Simulation summary

- MgZnTe₂ (112̄0) (P3m1), 8.8 Å film: PBEsol CBM depth below vacuum 3.38 eV
- ZrSn3S8 (R-3m), P substituting for S (next to 3 Sn), 1 in 16: PBE (remark: doubtful: it includes the strain energy of another functional's geometry) substitution energy 1.83 eV